Simulation summary

compound & system & functional & remark & result \\
\hline
a-La2Si2O7 & reaction Si-O + NH3 → Si-NH2 + H-O of one molecule with one Si-O bond, at one 1.71 Å bond picked as typical, with the attacked Si bonded to 4 O, and the leaving O to 2 Si and 1 La at angles of 88° and 127° to the bond & rev-vdW-DF2 on r²SCAN+rVV10 geometries & barely checked against measurements; a learned potential made the glass; other bonds change too; probably about 0.2 eV too low, to judge by coupled cluster on molecules; the search is unsure in glasses with a metal; the highest of 2 saddles; includes a lasting rearrangement of the glass; a higher saddle may lie on the way & reaction barrier measured from the free molecule and the empty glass 2.04 eV \\
amorphous Si:H at 10 at.% H concentration (cell composition H12Si108) & reaction Si-H + CH3OH → Si-OCH3 + H2 of one molecule with one Si-H bond, mean over 3 typical bonds & r²SCAN on r²SCAN+rVV10 geometries & barely checked against measurements; a learned potential made the glass; some cells of the glass have a lower form; probably about 0.2 eV too low, to judge by coupled cluster on molecules & reaction barrier measured from the free molecule and the empty glass 2.44 eV \\
monoclinic HfO2(-111) surface, hydroxylated to 2.3 terminal OH nm⁻² and 2.3 bridging OH nm⁻², with 2.3 H2O nm⁻² & reaction O-H* + AlMe2(OiPr) → O-AlMe(OiPr)* + CH4 (first ligand exchange), 1.31 nm² cell & RPBE//r²SCAN+rVV10 & r2SCAN+rVV10 missed its lab check on barriers & relative energy of the transition state (zero = separated reactants) 0.29 eV; reverse activation energy from the adsorbed products 2.49 eV \\
amorphous GeS2 & reaction Ge-S + NH3 → Ge-NH2 + H-S of one molecule with one Ge-S bond, at one 2.14 Å bond picked for a low transition state, with the attacked Ge bonded to 3 S, and the leaving S to 2 Ge at an angle of 100° to the bond & r²SCAN on r²SCAN+rVV10 geometries & barely checked against measurements; a learned potential made the glass; probably about 0.2 eV too low, to judge by coupled cluster on molecules; the attacked bond doesn't fully break & reaction barrier measured from the free molecule and the empty glass -0.06 eV; Ea (from the molecule's lowest state next to the bond) 1.67 eV \\
hydroxylated α-cristobalite SiO2(101) with 4.9 single silanols per nm² & reaction O-H* + Cr(acac)3 → O-Cr(acac)2* + Hacac (first ligand exchange), 1.63 nm² cell & r²SCAN+rVV10 & this method missed its lab check on barriers; a structure isn't fully relaxed; the saddle may be that of another motion & relative energy of the transition state (zero = separated reactants) -0.17 eV \\
borophosphosilicate glass (Si28B6P4O75, B:P:Si = 3:2:14) & reaction Si-O + HCl → Si-Cl + H-O of one molecule with one Si-O bond, at one 1.61 Å bond picked as typical, with the attacked Si bonded to 4 O, and the leaving O to 2 Si at an angle of 150° to the bond & PBE0-D3(BJ) on r²SCAN+rVV10 geometries & barely checked against measurements; the glass is a bond-switching model; probably about 0.2 eV too low, to judge by coupled cluster on molecules & reaction barrier measured from the free molecule and the empty glass 1.61 eV; Ea (from the molecule's lowest state next to the bond) 1.96 eV \\
amorphous Si40C44H60 (SiC:H, [H] = 42 at.%) & reaction Si-C + HBr → Si-Br + H-C of one molecule with one Si-C bond, at one 1.9 Å bond picked for a low transition state, with the attacked Si bonded to 4 C, and the leaving C to 4 Si at angles of 84°, 104° and 136° to the bond & PBE0-D3(BJ) on r²SCAN+rVV10 geometries & barely checked against measurements; the glass is a bond-switching model; probably about 0.2 eV too low, to judge by coupled cluster on molecules; the highest of 2 saddles & reaction barrier measured from the free molecule and the empty glass 0.37 eV \\
amorphous Zr2Al2O7 & reaction Zr-O + H2 → Zr-H + H-O of one molecule with one Zr-O bond, at one 2.23 Å bond picked for a low transition state, with the attacked Zr bonded to 7 O, and the leaving O to 3 Zr at angles of 87° and 146° to the bond & r²SCAN+rVV10 & barely checked against measurements; a learned potential made the glass; other bonds change too; probably about 0.2 eV too low, to judge by coupled cluster on molecules; the search is unsure in glasses with a metal & reaction barrier measured from the free molecule and the empty glass 1.02 eV; Ea (from the molecule's lowest state next to the bond) 0.39 eV \\
amorphous SiOCN with 11 at.% H (Si40O40N18C10H14 model) & reaction Si-C + HCl → Si-Cl + H-C of one molecule with one Si-C bond, at one 2.02 Å bond picked as typical, with the attacked Si bonded to 2 O and 2 C, and the leaving C to 4 Si at angles of 100°, 110° and 122° to the bond & r²SCAN+rVV10 & barely checked against measurements; the glass is a bond-switching model; other bonds change too; probably about 0.2 eV too low, to judge by coupled cluster on molecules; the highest of 2 saddles & reaction barrier measured from the free molecule and the empty glass 1.73 eV; Ea (from the molecule's lowest state next to the bond) 2.16 eV \\
amorphous silicon oxycarbide with 9% C and no H (modelled as Si42C10O64) & reaction Si-O + H2S → Si-SH + H-O of one molecule with one Si-O bond, at one 1.67 Å bond picked for a low transition state and for a low product, with the attacked Si bonded to 4 O, and the leaving O to 2 Si at an angle of 133° to the bond & PBE0-D3(BJ) on r²SCAN+rVV10 geometries & barely checked against measurements; the glass is a bond-switching model; probably about 0.2 eV too low, to judge by coupled cluster on molecules & reaction barrier measured from the free molecule and the empty glass 0.49 eV; Ea (from the molecule's lowest state next to the bond) 0.98 eV \\
a-InGaZnO4 & reaction Ga-O + CH3OH → Ga-OCH3 + H-O of one molecule with one Ga-O bond, lowest found in a search over such bonds & r²SCAN+rVV10 & barely checked against measurements; a learned potential made the glass; probably about 0.2 eV too low, to judge by coupled cluster on molecules; the search is unsure in glasses with a metal; the molecule may have easier ways to react & reaction barrier measured from the free molecule and the empty glass 0.56 eV \\
phosphosilicate glass with one P to eight Si (modelled as Si32P4O74) & reaction Si-O + CH3OH → Si-OCH3 + H-O of one molecule with one Si-O bond, at one 1.61 Å bond picked as typical, with the attacked Si bonded to 4 O, and the leaving O to 2 Si at an angle of 162° to the bond & r²SCAN on r²SCAN+rVV10 geometries & barely checked against measurements; the glass is a bond-switching model; probably about 0.2 eV too low, to judge by coupled cluster on molecules & reaction barrier measured from the free molecule and the empty glass 1.93 eV; Ea (from the molecule's lowest state next to the bond) 2.09 eV \\
amorphous La2O3 & reaction La-O + NH3 → La-NH2 + H-O of one molecule with one La-O bond, at one 2.34 Å bond picked as typical, with the attacked La bonded to 7 O, and the leaving O to 4 La at angles of 96°, 102° and 102° to the bond & PBE0-D3(BJ) on r²SCAN+rVV10 geometries & barely checked against measurements; a learned potential made the glass; other bonds change too; probably about 0.2 eV too low, to judge by coupled cluster on molecules; the search is unsure in glasses with a metal; the attacked bond doesn't fully break; a higher saddle may lie on the way & reaction barrier measured from the free molecule and the empty glass 1.17 eV \\
a-CaMgSi2O6 & reaction Mg-O + NH3 → Mg-NH2 + H-O of one molecule with one Mg-O bond, lowest found in a search over such bonds & r²SCAN on r²SCAN+rVV10 geometries & barely checked against measurements; a learned potential made the glass; probably about 0.2 eV too low, to judge by coupled cluster on molecules; the search is unsure in glasses with a metal; not counting bonds whose product is barely a minimum & reaction barrier measured from the free molecule and the empty glass 1.09 eV \\
β-Si3N4(0001) with 6.0 × 10¹⁴ NH2/cm² and 6.0 × 10¹⁴ NH/cm² & etch step (*N)SiF3 + HCl(g) + NH3(g) → *NH + NH3(g) + SiClF3(g) (HCl breaking the last Si-N back bond, with NH3 as the proton's relay; once the site has reacted with 2 HF), 1.50 nm² cell & HSE06-D3(BJ)//r²SCAN+rVV10 with a CCSD(T) cluster correction & r2SCAN+rVV10 missed its lab check on barriers; a higher saddle may lie on the way & transition state energy ETS referenced to the free reactants -0.07 eV; reverse activation energy relative to the adsorbed products 1.24 eV \\
fluorinated bixbyite In2O3(111), F areal density 3.4 × 10¹⁴ cm⁻² & ligand transfer F* + AlCl(CH3)2 → CH3* + AlFCl(CH3), which hands CH3 to a top In atom (originally bonded to 3 O and 3 F; already with 2 CH3 in place of as many F; already 2.7 Å from its original site), 1.78 nm² cell & rev-vdW-DF2//r²SCAN+rVV10 & r2SCAN+rVV10 missed its lab check on barriers; the barrier may be largely the molecule's release from another site & apparent activation barrier relative to the separated reactants -0.69 eV \\